When EuIrPt (space group Imma) is calculated with mBEEF (remark: doubtful: it includes the strain energy of another functional's geometry), the energy of mixing from EuPt2 and EuIr2 in the Fd-3m structure is 10.55 meV/atom.